Calculated properties

| compound | symmetry | system | theory | remark | result |
|---|---|---|---|---|---|
| fluorinated monoclinic HfO2(-111), with 18.3 F per nm² | - | intact adsorbed InMe3, coverage 0.76 per nm² | r²SCAN on r²SCAN+rVV10 geometries | the surface is metastable, as it has a lower form; partly dissociated, with a bond stretched by over 18%; at best metastable, as a reacted form is lower; a bond of the surface opens | ΔE_vac (adsorbate-covered minus adsorbate-free surface) -1.35 eV |
| amorphous Ga-Zn oxide (Ga:Zn = 1:5) | - | O atom (bonded to 1 Ga and 2 Zn; 3.40 Å from the defect) at interstitial H (charge -1; as a hydroxyl; nearest metals Zn at 2.2 Å, Zn at 2.3 Å, Zn at 2.3 Å, Zn at 2.4 Å and Zn at 2.5 Å) | r2SCAN | not checked against measurements; a learned potential made the glass; it may ionize in a larger cell; metals trap two of the electrons, and in HSE06 such forms are almost never as stable as charge +1; without the cell's charged background, about 0.2 eV higher per unit of positive charge; with the core hole its sign may differ | initial-state O 1s core-level shift (CLS) from the mean O binding energy in the defect-free film -0.28 eV; initial-state O 1s core-level binding energy shift relative to the same atom in the defect-free structure -0.05 eV |
| α-Al2O3 | R-3c | complex formed by germanium on the aluminum site and carbon on the oxygen site, q = +1, S = 1, approximate C1 symmetry | HSE06 | such values missed their lab check; not corrected for spin contamination | D_SS 21641 MHz; magnitude of the spin-spin contribution to the fine-structure parameter E 209 MHz |
| CH2CHCH2 on the N/Ti-terminated (100) surface of TiN | - | - | rev-vdW-DF2 | - | shortest C–Ti bond length between adsorbate and surface 2.41 Å; maximum C–H bond distance in the adsorbate 1.10 Å; C-C bond length of the adsorbed species 1.40 Å |
| wurtzite-type Al0.75Sc0.25N containing Si at 6.25% of cation sites and charge-balancing cation vacancies at 2.08% of cation sites | - | (0001) layer under equibiaxial strain of +3%, one Al32Sc12Si3N48 special quasi-random cell, domain-wall-free polarity inversion through the h-BN-like layered structure | r²SCAN+rVV10 | not checked against measurements | ferroelectric switching barrier 121.0 meV per formula unit; ΔE between final and initial polarization states, E_final − E_initial, with dopants kept on their original sites 1.4 meV per formula unit; ½ΔP on switching, c-axis component 98.3 μC/cm² |
| hydrogen-terminated germanium (100)-(2×1) with one hydrogen atom at each end of every dimer | - | band of the antisymmetric Si-C stretch of CH3 bonded to Si (mixed with the rock of CH3 bonded to Si; 2 modes per cell) at the reacting site after the step Ge-H* + SiMe3(NMe2) → Ge-SiMe3* + HNMe2, cell area 1.3 nm² | rev-vdW-DF2 | the product may have lower forms | mean length of the bonds involved in the stretch 1.882 Å |
| dissociation of adsorbed Co(CO)3(NO) into adsorbed Co(CO)2(NO) and CO on the Al/Co-terminated CoAl(110) surface bearing 4.4 CH3 per nm² | - | surface cell area 0.91 nm² | harmonic transition-state theory on r²SCAN+rVV10//rev-vdW-DF2 | the same calculation in rev-vdW-DF2 missed its lab check on clean surfaces' barriers; the saddle has no imaginary mode on a rigid slab; the layer rearranges into a higher form than its reference, and a lower one may exist; the slab's lower magnetic state isn't used; may be too fast, as any rise to the separated fragments isn't counted; further bonds break past the saddle | common logarithm of the reaction probability per surface collision from the gas phase at 300 °C, layer blocking not included 0.0 |
| one Sc atom on a perfect GaSe monolayer without a substrate | - | - | r²SCAN+rVV10 | this method missed its lab check; may not be converged; a lower state that displaces an atom of the sheet isn't counted | E_bind at the most favourable binding site, free-atom reference, positive when bound 2.48 eV; relative energy of the deepest site (zero: Sc atom in its bulk) 1.71 eV |
| bare Re(0001) | - | surface Re atom (bonded to 9 Re, and to N of the adsorbate; 0.1 Å above the adsorbate-free surface's top heavy atom; one of 2 alike) beside the adsorbed product of the step SiMe3(NMe2) → SiMe3* + NMe2*, coverage 0.95 per nm² | r²SCAN on r²SCAN+rVV10 geometries | the product may have lower forms | ground-state Bader charge of Re 0.16 e; final-state Bader charge of Re, including the core-hole charge -0.33 e |
| C on Si's site near the interface of nitrided SiO2 on the polar faces of 4H-SiC | - | 1.1 Å into the 4H-SiC from interface 2, the C face, (000-1), of 4H-SiC against nitrided SiO2, at a site bonded to 2 C + 2 N, Fermi level at the VBM of 4H-SiC, against graphite and Si | HSE06 | one site in one model; not checked against measurements | ΔE_f, charge state -1 6.93 eV; ΔE_f, charge state -2 9.29 eV; ΔE_f, charge state -3 13.42 eV |
| BeTe (beryllium telluride) | F-43m | (111) facet, stepped slab, thickness 19.6 Å, in-plane cell 8.01 Å × 8.01 Å, cell angle 60° | r2SCAN | may depend on the slab's thickness; on a k-mesh that may miss the band edges | theoretical slab E_g (incl. surface states) 2.07 eV |
| Pt at the (10-11)[1-210] symmetric tilt grain boundary in hcp Ru | - | one solute atom per 0.66 nm² | r2SCAN | not checked against measurements | FS segregation energy with the solute in its most stable site on either fracture surface, substitutional site in bulk Ru as zero (negative = bound) -0.85 eV |
| In2O3 in the amorphous state | - | O atom (of a hydroxyl; neighbours In at 2.22 Å (which has 5 O), In at 2.30 Å (6 O), In at 2.38 Å (6 O); H at 0.980 Å; 0.98 Å from the defect) at interstitial H (charge +1; as a hydroxyl; nearest metals In at 2.4 Å, In at 2.6 Å, In at 2.7 Å, In at 2.9 Å and In at 3.0 Å) | r²SCAN with half a core hole | such values missed their lab check; a learned potential made the glass | O K-edge NEXAFS onset shift referenced to the same atom without the defect 2.30 eV; shift in the center of gravity of the O K-edge absorption relative to the same atom without the defect 1.58 eV |
| transition state for diffusion of B into the Al-terminated γ-TiAl(110) surface | - | indices of the four-atom cell, 1.5 B atoms/nm², between its most stable site up to 2.15 Å deep and that 2.15 to 5 Å deep | rev-vdW-DF2 | a whole plane shifted sideways, so it may depend on the slab's size | B height above the topmost atoms of the clean surface -4.84 Å; shortest B–Al distance 1.96 Å; shortest B–Ti distance 1.99 Å; Bader charge on B -2.30 e |
| an O vacancy in amorphous In-Ga-Zn oxide (In:Ga:Zn = 4:1:1) | - | - | HSE06 (relaxed in HSE06) | a learned potential made the glass; not checked against measurements; the RPA puts such levels lower in energy; some of its traps are shallow in r2SCAN, and may ionise in a larger cell; leaves out sites that trap nothing; at some sites another trap is over 1 eV lower | SD of the (+2/0) CTL over sites, with any downhill hop taken in both charge states 0.28 eV |
| 3C-SiC | F-43m | complex formed by a carbon vacancy and boron on the silicon site, 3C polytype, charge +1, C3v symmetry, local vibrational mode: the only one, mostly of atoms other than the defect's B, 2-fold degenerate, in a phonon gap | RPBE at r²SCAN's lattice | its lab check passed, but had no case like this | harm. freq. 691 1/cm |
| bare, unpassivated (10-10) AlN | - | Mo atom (bonded to 6 C) of intact adsorbed Mo(CO)6, surface coverage 1.08 nm⁻² | PBEsol ΔSCF on r²SCAN+rVV10 geometries | its lab check passed, but had no case like this; its calibration, in a metal, may not carry over; a bond of the surface opens; less sure for a transition metal in a compound | E_B(Mo 3d5/2) (adsorbate-free surface E_vac = 0, calibrated to one experimental line) 232.25 eV |
| zinc-blende SiGe | - | cobalt in an interstitial position, an ordered alloy, charge +1, spin 1, about Td symmetry, nucleus: Ge with 4 Si at 2.40 to 2.44 Å and 1 Co at 2.81 Å, 2.81 Å from the atom with the most spin, mean of 6 alike | HSE06 | - | Voronoi atomic spin population ρ -0.007 electrons; N_s↑ − N_s↓ in the atom's PAW sphere 0.002 electrons; spin-up minus spin-down p occupation in the atom's PAW sphere -0.007 electrons; atomic d spin population ρ_d (PAW sphere) 0.002 electrons |
| amorphous ternary oxide containing indium and zinc in a mole ratio of 1 to 5 | - | Zn atom (bonded to 5 O at 1.95 to 2.49 Å), quenched sample no. 6, free of defects | LAK on r²SCAN geometries | such values missed their lab check; a learned potential made the glass; the sign means little, as η is near 1 | C_Q(⁶⁷Zn) 17.0 MHz |
| V_N–2H complex near the interface of Si3N4 on the polar GaN faces | - | amorphous Si3N4 on GaN(0001) (Ga face), interface no. 1, 5.1 Å from the interface into the Si3N4 | HISS | one site in one model; includes a wider rearrangement of the stack; the passivant doesn't stay bonded at the defect; not checked against measurements | reaction energy ΔE of passivation by atom exchange with H2 molecules, for a Fermi level in the middle of the GaN band gap (ΔE < 0 if exothermic) -1.15 eV |
| reaction Ni(tmeda)Cl* + Al(C2H5)3Cl* → Ni(tmeda)(C2H5)Cl* + Al(C2H5)2Cl* on Al-terminated NiAl(100) | - | tmeda: tetramethylethylenediamine | harmonic transition-state theory on rev-vdW-DF2 | this method missed its lab check on barriers; a bond is so stretched that an adsorbate may be little more than its pieces; a pose with a barely broken bond is lower; close to its periodic image, so may depend on the cell's size; a much lower path may exist; only an estimate, as no saddle converged; further bonds break past the saddle | common logarithm of the rate constant of the back reaction in s⁻¹ per site, at 300 °C and unit coverages 1.6 |
| OH-covered a-SiO2 with 4.1 OH sites per nm² | - | reaction O-H* + O-InEt2* → (O)2InEt* + C2H6 (later ligand exchange; following O-H* + InEt3 → O-InEt2* + C2H6; the grafted In is bonded to one O and one OH of the surface), 1.45 nm² supercell | HSE06-D3(BJ)//r²SCAN+rVV10 with a ωB97M-V cluster correction | r2SCAN+rVV10 missed its lab check on barriers; one patch of a glass that a learned potential made | energy barrier 1.41 eV; E(TS) − E(adsorbed products) 1.63 eV |
| Al(111) clean surface | - | reaction Co(C5H5)(CO)* → Co(C5H5)* + CO* (further dissociation; following CoCp(CO)2 → Co(C5H5)(CO)* + CO*; the grafted Co is bonded to three Al of the surface), 1.10 nm² surface cell | RPBE//r²SCAN+rVV10 | not checked against measurements | reaction energy 0.41 eV; reaction energy to the product at the most stable site found 0.37 eV |
| SiH2I2 on the clean wurtzite ZnO(10-10) surface | - | adsorbed without dissociation, 0.75/nm² | r²SCAN+rVV10 | at best metastable, as a reacted form is lower in r2SCAN+rVV10 | net Bader charge of the adsorbate 0.19 e; E_vac(after adsorption) − E_vac(before adsorption) -0.81 eV |
| unmodified anatase TiO2(001) | - | etch step CCl4(g) → CCl3 (near the surface, with no covalent bond to it) + Cl (on 1 Ti), with the surface's Ti-O and Ti-O parted, where the CCl3 is held as a cation (CCl4 breaking its C-Cl bond), 1.28 nm² surface cell | transition-state theory on rev-vdW-DF2//r²SCAN+rVV10 | not checked against measurements; the saddle may be that of another motion; the surface is metastable, as it has a lower form | log10 of the pseudo-first-order rate constant in s⁻¹ per free site, from the gas at 1 Torr and 25 °C -5.7; log10 of the pseudo-first-order rate constant in s⁻¹ per free site, from the gas at 1 Torr and 250 °C -2.3; log10 of the pseudo-first-order rate constant in s⁻¹ per free site, from the gas at 1 Torr and 600 °C -0.4; log10 of the unimolecular rate constant in s⁻¹ at 25 °C, adsorbed state to transition state -1.7; log10 of the unimolecular rate constant in s⁻¹ at 250 °C, adsorbed state to transition state 4.6; log10 of the unimolecular rate constant in s⁻¹ at 600 °C, adsorbed state to transition state 8.0 |
| amorphous ternary oxide containing gallium and zinc in a mole ratio of 5 to 1 | - | Ga atom (bonded to 4 O at 1.81 to 1.87 Å) (the 3rd highest in coupling of 3 such), quenched sample no. 5, free of defects | r²SCAN with semicore states | such values missed their lab check; a learned potential made the glass | ⁷¹Ga quadrupole coupling constant (C_Q) -16.9 MHz |
| amorphous ternary oxide containing indium and zinc in a mole ratio of 1 to 2 | - | hydroxyl's O at interstitial H (charge +1) | LAK with a full core hole on r²SCAN geometries | such values missed their lab check; a learned potential made the glass; some sites aren't minima in HSE06; some sites include a lasting rearrangement of the glass | 27-site average of the O K-edge NEXAFS centroid shift with respect to the same atom in the defect-free cell 1.00 eV; ΔE_centroid (O K-edge XAS, same atom with defect minus without, min over 27 sites) 0.63 eV; ΔE_centroid (O K-edge XAS, same atom with defect minus without, max over 27 sites) 1.36 eV; site-to-site variation in the centroid shift of the oxygen K-edge absorption spectrum (1σ, 27 sites) 0.20 eV; O K-edge XAS centroid shift versus the same atom in the defect-free cell, averaged over 3 sites with 2 In neighbours 0.92 eV; O K-edge absorption centroid shift relative to the same atom without the defect, averaged over the 6 sites coordinated by 2 In and 1 Zn 1.07 eV |
| the gas-phase protolysis Ti(OH)Br3 + H2O → Ti(OH)2Br2 + HBr | - | - | ωB97X-D3(BJ) | - | r_Ti–O (new bond in product 1) 1.77 Å; Mayer bond index for the Ti-O bond formed in the first product 1.17; Ti Hirshfeld charge (first product) 0.52 e; r(H–Br) for the bond formed in the second product 1.42 Å; MBO of the newly formed H–Br bond in product 2 0.99 |
| rupture of the silicon–silicon bond in a SiH2F-SiH3 cluster representing silicon by HF together with H3O⁺ in aqueous medium | - | associative mechanism, 3 additional explicit waters, preformed etchant complex at 1 mol/L | ωB97M-V/SMD//B3LYP-D4 | this method missed its lab check; the change with temperature is unreliable | effective activation Gibbs energy at 80 °C (maximum rise above the lowest preceding minimum, reactants included) 125.1 kJ mol⁻¹; common logarithm of the transition-state theory (TST) rate per bond per second with 1 molar pre-associated etchant at 80 °C -5.6 |
| cubic Y2O3 | - | complex formed by zirconium on the yttrium site and fluorine on the oxygen site, charge +1, spin 1/2, on the Y site with 6 O at a mean 2.28 Å, about C1 symmetry, nucleus: Zr with 5 O at 2.06 to 2.25 Å, part of the defect and with the most spin | PBEsol on HSE06 geometries | not checked against measurements | ⁹¹Zr quadrupole coupling constant C_Q -79.2 MHz |
| H-covered InP(001)-2×2 | - | reaction GaCl3(g) + H* → GaCl2* + HCl(g) (exchange with a surface group; the molecule's Cl atom bonds to the surface group's H atom, and the rest of the molecule stays on the surface) at a surface P atom, one H on each dimer, 1.39 nm² cell | transition-state theory on HSE06-D3(BJ)//r²SCAN+rVV10 | not checked against measurements; the products lie above the transition state; the saddle may be that of another motion | lg(r/s⁻¹) per free surface site, gas → TS, 1 Torr, 700 °C 3.2; log10 of the rate coefficient in s⁻¹ for crossing the barrier out of the adsorbed state at 400 °C -0.4; log10 of the rate coefficient in s⁻¹ for crossing the barrier out of the adsorbed state at 550 °C 2.1; log10 of the rate coefficient in s⁻¹ for crossing the barrier out of the adsorbed state at 700 °C 3.9 |
| the aqueous cleavage of the Ti-N bond of Ti(OH)3-NHTi(OH)3 (a cluster model of the oxidised surface of a nitride of Ti) by F⁻ | - | 3 further explicit waters, etchant at 1 mol/L, a path on which the metal first binds the new group | LC-ωPBE-D3(BJ)/SMD//B3LYP-D4 | this method missed its lab check; the change with temperature is unreliable; the metal has fewer neighbors than in many solids, so may react far more easily than its film; the metal may hold too few waters; ωB97M-V's barriers on metals are below measured ones; forms with a further bridge, which can be much lower, were left out | log10 of the Eyring rate constant per bond (s⁻¹) at 80 °C and 1 M etchant 8.3 |